We ran transition-state theory on optB88-vdW//r²SCAN+rVV10 on the reaction [C6H4N3]* + HfCp(NMe2)3 → NMe2* + [C6H4N3]Hf(C5H5)(NMe2)2* (HfCp(NMe2)3 = (cyclopentadienyl)tris(dimethylamido)hafnium) at a full inhibitor layer of benzotriazole (bound by benzotriazole → C6H4N3* + ½ H2; 4.7 per nm²), less one molecule per cell, on clean Cu(111) surface (1.48 nm² supercell, gas pressure 10 Pa) (remark: not checked against measurements; a higher saddle may lie on the way; a surface atom is drawn up, over an unknown barrier; from a constrained structure, not a true saddle; with estimated vibrations) and found that its log10 of the site-normalised net rate (s⁻¹) at 150 °C, parallel reactions not considered is -16.9, its log10 of the site-normalised net rate (s⁻¹) at 250 °C, parallel reactions not considered is -14.2 and its log10 of the site-normalised net rate (s⁻¹) at 350 °C, parallel reactions not considered is -13.3.
We ran optB88-vdW//r²SCAN+rVV10 on the reaction Hf(NMe2)4 → C8H23HfN4* + H* (by C-H scission; Hf(NMe2)4 = tetrakis(dimethylamido)hafnium) at a full inhibitor layer of butanal (bound by butanal → C4H7O* + H*; 3.8 per nm²) on clean TiSi2(001) with the C54 structure (1.57 nm² of surface per supercell) (remark: not checked against measurements; an unconfirmed saddle; the inhibitors move aside, over an unknown barrier; the slab has a lower form) and found that its transition-state level, with the zero of energy at the separated reactants is -0.25 eV, its transition-state energy relative to the adsorbed state is 1.05 eV and its transition-state energy difference between the inhibited and uninhibited surfaces (inhibited − uninhibited, each at its best site) is 2.06 eV.
When a Si dangling bond (backed by three Si, a centre of the Pb family) near the interface of SiO2 on strained Si0.75Ge0.25(110), lattice-matched in-plane to Si (0.9 Å into the Si0.75Ge0.25 from interface 1, total charge 0, reaction: Si• + H2O → Si-OH + H) is calculated with r2SCAN (remark: one path at one site in one model; the bonds that change differ from those named; the released atom ends up bonded, not free; only H's modes are counted; not checked against measurements), the ZPE correction to Ea,fwd with ordinary hydrogen (protium) is -0.204 eV, the zero-point correction to the forward migration or reaction barrier for ²H is -0.144 eV, the zero-point correction to the reverse barrier with hydrogen is -0.115 eV, the change in reverse barrier height due to zero-point energy, D case is -0.082 eV, the zero-point energy contribution to ΔE of reaction, with hydrogen is -0.089 eV and the reaction-energy shift from zero-point motion for ²H is -0.063 eV.
We ran ωB97M-V//PBE0-D3(BJ) on the gas-phase reaction MnCp(CO)2(PMe3) → MnCp(CO)(PMe3) + CO (remark: this method missed its lab check; unsure, as CCSD(T) disagrees) and found that its BDE_298 is 176.7 kJ mol⁻¹, its ΔGr at 298 K and 1 bar is 119 kJ mol⁻¹, its ΔGr at 500 K and 1 bar is 81 kJ mol⁻¹ and its ΔGr at 700 K and 1 bar is 42 kJ mol⁻¹.
We ran HSE06 on r²SCAN geometries on an O atom (bonded to 3 In; 3.66 Å from the defect) at an O vacancy holding one H (charge -1; as H on metal; the missing O was bonded to 3 In and 1 Zn; nearest metals In at 1.9 Å, Zn at 2.3 Å, In at 2.3 Å, In at 2.5 Å and In at 3.7 Å) in a-InGaZnO (In:Ga:Zn = 5:1:3) (remark: such values missed their lab check; a learned potential made the glass; it may ionize in a larger cell; metals trap two of the electrons, and in HSE06 such forms are almost never as stable as charge +1) and found that its ¹⁷O quadrupole coupling C_Q (eQV_zz/h) is 6.32 MHz.
When an ordered monolayer of the alcohol C8H18O (R-OH → RO* + H*, R = octyl, H* on a surface anion) on anatase-type TiO2 with a clean exposed (101) plane (Γ = 2.58 molecules nm⁻², 1/cell) is calculated with BEEF-vdW on rev-vdW-DF2 geometries (remark: not checked against measurements; protons moved, so the layer isn't quite the equation's product), the ΔE_rxn per molecule (vs uncoated surface + gas, negative if favourable) is -1.21 eV.
We ran r²SCAN on r²SCAN+rVV10 geometries on a surface Ti atom (bonded to 5 N, and to N of the adsorbate; level with the adsorbate-free surface's top heavy atom; one of 3 alike) beside intact adsorbed ZrCp(NMe2)3 on clean TiN(100) slab (0.86 nm⁻² coverage) and found that its Bader atomic charge q(Ti) in the electronic ground state is 1.87 e, its Bader atomic charge q(Ti) in the core-hole final state, hole charge counted is 1.49 e and its CLS_max − CLS_min for Ti 2p3/2 over like atoms (initial state) is 0.24 eV.
We ran r²SCAN with semicore states on a Zn atom (bonded to 4 O at 1.92 to 2.00 Å) in a-InGaZnO (In:Ga:Zn = 1:3:6) (pristine structure from quench run 4) (remark: such values missed their lab check; a learned potential made the glass) and found that its zinc-67 quadrupolar coupling C_Q is 13.6 MHz.
When a two-atom system of uncharged Br and Kr in free space (lowest-energy electronic solution found, vs. two non-interacting atoms) is calculated with scalar-relativistic r²SCAN (remark: not checked against measurements), the pair potential V(r) at r = 0.3 Å is 8097.2 eV, the pair potential V(r) at r = 0.35 Å is 5472.2 eV, the pair potential V(r) at r = 0.4 Å is 3807.0 eV, the pair potential V(r) at r = 0.45 Å is 2719.8 eV, the pair potential V(r) at r = 0.5 Å is 2013.9 eV and the pair potential V(r) at r = 0.6 Å is 1122.6 eV.
When H2S on a Ge(100)-(2×1) slab whose dimers each hold one OH and one H, with all OH on the same side of the row (non-dissociative adsorption, θ = 0.78 nm⁻²) is calculated with ωB97M-V//r²SCAN+rVV10 (remark: not checked against measurements), the E_slab+ads − E_slab − E_ads,free is -0.40 eV.
When HfO2:Pr (Pca2₁, 6.25% cation-site substitution, 1.56% of O sites vacant for charge balance) (fully relaxed Hf30Pr2O63 supercell, one special quasi-random structure) is calculated with r²SCAN+rVV10, the Born effective charge Z* of Pr (average) is 4.17 e, the Born effective charge Z* of Hf (average) is 5.18 e and the Born effective charge Z* of O (average) is -2.60 e.
We ran r²SCAN + harmonic transition-state theory on a Si dangling bond (backed by three Si, a model of the Pb1 centre) near the interface of structural model 2 of the Si(001)/SiO2 interface (1.1 Å into the Si from interface 2, total charge +1, reaction: Si-H + H on an anion → bare Si + H2) (remark: one path at one site in one model; the H2 is bound to the site; only H's modes are counted; no tunnelling; the same calculation in HSE06 missed its lab check) and found that its kf,H/kf,D at 125 °C is 3.5, its kf,H/kf,D at 400 °C is 2.3, its kH/kD for the reverse reaction at 125 °C is 1.8 and its kH/kD for the reverse reaction at 400 °C is 1.7.
When BaPd5 (P6/mmm) (r2SCAN-optimized geometry) is calculated with HSE06 + Boltzmann transport with a constant mean free path (remark: not checked against measurements), the three-axis average of the transverse orbital MR at a field-mean free path product of 100 T nm is 2.1 %, the three-axis average of the transverse orbital MR at a field-mean free path product of 1000 T nm is 45 %, the orbital Δρ∥/ρ0 averaged over three axes at Bℓ = 100 T·nm is 1.1 % and the orbital Δρ∥/ρ0 averaged over three axes at Bℓ = 1000 T·nm is 16 %.
When the band of the antisymmetric C-H stretch of CH3 bonded to N (the higher in wavenumber of 2 such; 3 modes per cell) at the reacting site before the step O-H* + O-Hf(NEtMe)3* → (O)2Hf(NEtMe)2* + HNEtMe (earlier: Hf(NEtMe)4 binds at O-H and loses NEtMe as HNEtMe) on amorphous SiO2 with 4.1 OH per nm² (1.5 nm² cell) is calculated with rev-vdW-DF2 (remark: one small patch, and a learned potential made the glass), the ⟨d⟩ of the stretching bonds is 1.102 angstrom.
We ran CCSD(T)//ωB97X-D3(BJ) on gaseous ZnMe(SMe) (name: (methanethiolato)(methyl)zinc) (remark: not checked against measurements; the ion is at best metastable) and found that its adiabatic electron affinity is -0.01 eV and its anion VDE is 0.95 eV.
We ran rev-vdW-DF2 on an adlayer of MoCp on Si-terminated hexagonal MoSi2(10-11) (slab area 1.78 × 10⁻¹⁴ cm² per cell) and found that its work function of the adsorbate-covered surface at 0.6 per nm² is 4.58 eV, its q_Bader per adsorbate (average, 0.6 nm⁻²) is 0.33 e, its work function of the adsorbate-covered surface at 1.1 per nm² is 4.24 eV, its q_Bader per adsorbate (average, 1.1 nm⁻²) is 0.30 e, its work function of the adsorbate-covered surface at 1.7 per nm² is 4.06 eV and its q_Bader per adsorbate (average, 1.7 nm⁻²) is 0.25 e.
When perovskite SrTiO3 ((111) film clamped to the lattice of SrMoO3, space group P1, pseudocubic axes a ≤ b ≤ c, single domain at 0 K and fixed strain) is calculated with LDA (remark: the same calculation in r2SCAN+rVV10 missed its lab check; functionals give different space groups; seems to include a switch that may be irreversible; the cell is polar, so this may be a frozen ferroelectric's response; omits the quantum motion that keeps real SrTiO3 non-polar), the out-of-plane dielectric constant between fields of ±1 MV/cm is 318, the out-of-plane induced polarization at 1 MV/cm (stiffer sense) is 23.53 μC cm⁻² and the out-of-plane energy storage density at 1 MV/cm (stiffer polarity) is 5.75 J/cm³.
We ran B3LYP-D4/C-PCM with no outer waters on [Cu(C2H3O2)(OH)(H2O)3] in aqueous solution (square pyramidal, doublet, ligand bound by 1 carboxyl O; ligand, in any protonation state: acetate) and found that its highest harmonic vibrational frequency is 3840 cm^-1.
When the reaction Ru(tmm)(CO)3 → Ru(tmm)(CO)2* + CO* (Ru(tmm)(CO)3 = tricarbonyl(trimethylenemethane)ruthenium) at a full inhibitor layer of thiophene (bound by thiophene → C4H4S*; 2.5 per nm²) on clean Ru(0001) surface (1.57 nm² supercell, gas pressure 10 Pa) is calculated with transition-state theory on rev-vdW-DF2//r²SCAN+rVV10 (remark: not checked against measurements; an unconfirmed saddle; the product can fall back, so it assumes a further step that takes 1 s; with estimated vibrations), the log10 of the site-normalised net rate (s⁻¹) at 150 °C, parallel reactions not considered is -1.3, the log10 of the site-normalised net rate (s⁻¹) at 250 °C, parallel reactions not considered is -1.4 and the log10 of the site-normalised net rate (s⁻¹) at 350 °C, parallel reactions not considered is -2.9.
We ran r²SCAN-D4/SMD//B3LYP-D4 on the aqueous cleavage of the Sn-O bond of Sn(CH3)(OH)2-OSn(OH)2CH3 (a cluster model of a tin-oxo resist) by HF with H3O⁺ (3 further explicit waters, etchant at 1 mol/L, its parts already together, a path on which the metal first binds the new group) (remark: this method missed its lab check; includes the metal's uptake of water; the metal may hold too few waters; forms with a further bridge, which can be much lower, were left out) and found that its ΔG(separated reactants → reactant complex) at 25 °C is -56.9 kJ mol⁻¹, its relative Gibbs energy of TS1 (Sn-F formation, 25 °C, separated reactants taken as zero) is -25.9 kJ mol⁻¹, its Gibbs free energy of the intermediate (bond intact, new non-water ligand on the metal) relative to the separated reactants at 25 °C is -81.9 kJ mol⁻¹, its ΔG‡(TS2) with respect to the separated reactants for Sn–O bond scission at 25 °C is -38.2 kJ mol⁻¹ and its Gibbs energy ΔG of the post-reactive complex relative to the reactants at infinite separation (25 °C) is -58.4 kJ mol⁻¹.
When a two-atom system of uncharged Ti and Sb in free space (unrestricted formalism, lowest electronic state obtained) is calculated with scalar-relativistic r²SCAN, the ⟨S²⟩ at 0.6 Å is 0.76, the ⟨S²⟩ at 0.7 Å is 0.76, the ⟨S²⟩ at 0.8 Å is 0.76, the ⟨S²⟩ at 0.9 Å is 0.77, the ⟨S²⟩ at 1 Å is 0.75 and the ⟨S²⟩ at 1.1 Å is 0.76.
When a freestanding Hf0.5Zr0.5O2 membrane with (001) faces and 6 cation layers, derived from the polar oIII polymorph (Pca2_1) (polar axis c, Hf and Zr in alternate planes, at -1.5% biaxial strain, with 1 × (OH⁻ added on the positive face and H⁺ added on the negative face) per 26 Å² cell) is calculated with r²SCAN+rVV10 (remark: not checked against measurements), the cation layer 1–2 spacing change vs. bulk (layer 1 at the positive polar face) is -3.5 %, the cation layer 2–3 spacing change vs. bulk (layer 1 at the positive polar face) is -0.4 %, the cation layer 3–4 spacing change vs. bulk (layer 1 at the positive polar face) is -0.4 %, the cation layer 4–5 spacing change vs. bulk (layer 1 at the positive polar face) is 0.3 % and the cation layer 5–6 spacing change vs. bulk (layer 1 at the positive polar face) is -0.8 %.
When H2O/β-Mo2N(001) (mixed Mo/N termination) is calculated with rev-vdW-DF2, the ZPE change on adsorption is 0.08 eV, the q_Bader(ads) is -0.01 e, the Δφ on adsorption at 1.08 nm² per adsorbate is -0.33 eV and the ω_max of the adsorbate (harmonic) is 3602 cm^-1.
When a substitutional gallium impurity at the silicon site (GaSi) in 4H-carborundum (P63mc) (h configuration on the Si sublattice, M(q = 0) = 1 μ_B, M(q = -1) = 0 μ_B) is calculated with HSE06 (remark: such values missed their lab check), the lattice relaxation energy in charge state 0, starting from the relaxed structure of charge state -1 is 0.15 eV, the mean number of phonons emitted (Huang–Rhys factor) on relaxing in charge state 0 from the charge -1 geometry is 2.2, the effective phonon energy at charge 0, 0/-1 configuration coordinate is 41 meV, the lattice relaxation energy in charge state -1, starting from the relaxed structure of charge state 0 is 0.31 eV, the mean number of phonons emitted (Huang–Rhys factor) on relaxing in charge state -1 from the charge 0 geometry is 4.4 and the effective phonon energy at charge -1, 0/-1 configuration coordinate is 58 meV.